Computed values

Task: estimate the DFT-LDA result for a Br_Te center (next to 3 Ta) in HfTaS₂Te₂ (P3m1, no. 156) (doped with 12.5% bromine).
Answer: density of states within about 0.4 eV of the Fermi energy 0.444 states/eV per atom

Task: estimate the HSE06 hybrid DFT result for damiaoite (PtIn<sub>2</sub>).
Answer: density of states within about 0.4 eV of the Fermi energy 0.325 states/eV per atom

Task: estimate the GGA-PBEsol result for PtAuGa2 (P-3m1).
Answer: density of states within about 0.4 eV of the Fermi energy 0.349 states/eV per atom

Task: estimate the v2-sregTM result for Rh<sub>5</sub>NiAl<sub>6</sub> (Immm) (remark: doubtful: the average over energy may be far from the value at the Fermi level itself, and can even change the other way).
Answer: density of states within about 0.4 eV of the Fermi energy 0.397 states/eV per atom

Q: What does DFT-LDA give for a neutral Mg monovacancy (V<sub>Mg</sub>) (next to 10 Mg and 2 Sn) in Mg<sub>14</sub>YSn (P-6m2) (calculated in a cell of 32 atoms)?
A: The density of states within about 0.4 eV of the Fermi energy is 0.530 states/eV per atom.

Task: estimate the MS-PBEl result for MoPt<sub>6</sub>Pd (P4/mmm).
Answer: density of states within about 0.4 eV of the Fermi energy 0.944 states/eV per atom

Task: estimate the GGA-PBEsol result for Pd substituting for Ni in NiAlGe (F-43m) (1 in 8).
Answer: density of states within about 0.4 eV of the Fermi energy 0.326 states/eV per atom

Task: estimate the AM05 result for YIn7P8 (P4/mmm) (far pair).
Answer: density of states within about 0.4 eV of the Fermi energy 0.478 states/eV per atom

Q: What does r2SCAN meta-GGA give for Ta<sub>5</sub>Ni<sub>8</sub> (R-3m)?
A: The density of states within about 0.4 eV of the Fermi energy is 0.760 states/eV per atom.

Task: estimate the r2SCAN meta-GGA result for a neutral N monovacancy (V<sub>N</sub>) (6-fold site) in Zr<sub>3</sub>TiNb<sub>3</sub>N<sub>8</sub> (R-3m) (calculated in a cell of 30 atoms) (remark: doubtful: the cells may differ in a second way, such as a distortion that only some of them made, so their differences needn't come from the stated change).
Answer: density of states within about 0.4 eV of the Fermi energy 0.337 states/eV per atom

Task: estimate the GGA-PBEsol result for Fe on the Cu site (Fe<sub>Cu</sub>) (site 1 of 3) in Ag<sub>5</sub>Cu<sub>3</sub> (P4mm) (1-in-12 replacement).
Answer: density of states within about 0.4 eV of the Fermi energy 0.367 states/eV per atom, near-E<sub>F</sub> spin polarization -23.16 %, cell spin magnetic moment 2.766 Bohr magnetons and maximum site-projected spin moment 2.832 Bohr magnetons

Task: estimate the r²SCAN+SOC result for a neutral Os-on-Si antisite defect (Os<sub>Si</sub>) in YOs<sub>2</sub>Si<sub>2</sub> (I4/mmm) (calculated in a cell of 25 atoms).
Answer: density of states within about 0.4 eV of the Fermi energy 0.532 states/eV per atom